crystal; space group; system; functional; remark; result
alpha-Al2O3; R-3c; Ge on Al's site next to interstitial H, charge -2, atom: Al with 1 H at 1.72 Å and 6 O at 1.90 to 2.05 Å, 1.7 Å from the defect; PBEsol ΔSCF on r²SCAN geometries; such values missed their lab check, which had only other elements; Al 2p binding energy shift with respect to the pristine bulk -0.70 eV
Al2O3 (amorphous) between the (110) faces of two tungsten electrodes; -; "Al atom (bonded to 6 O at 1.82 to 2.19 Å; 3.3 Å into the amorphous Al2O3 from the electrode's outer plane) in a stack"; LAK ΔSCF on r²SCAN geometries; "atoms' shifts narrowly missed their lab check; one small model of the interface; the stack has a lower, rebuilt form; the shift's zero is unsure by a few tenths of an eV; the frozen core made Al's shifts 12% off in test molecules"; Al 2p core-level shift with respect to the mean binding energy in a-Al2O3 3–5.5 Å from the metal -0.03 eV
wurtzite AlN; P63mc, #186; zirconium atom occupying an aluminum lattice site (Zr_Al), charge +1, atom: Al with 4 N at 1.88 to 1.96 Å, 4.9 Å from the defect; HSE06 ΔSCF on r²SCAN geometries; such values missed their lab check, which had only other elements; Al 2p binding energy shift with respect to the pristine bulk 0.59 eV
zinc-blende AlAs; F-43m; vacancy of Al next to a vacancy of As, charge -2, atom: Al with 4 As at 2.40 to 2.50 Å, 3.9 Å from the defect; PBEsol ΔSCF on r²SCAN geometries; such values missed their lab check, which had only other elements; Al 2p binding energy shift with respect to the pristine bulk -0.78 eV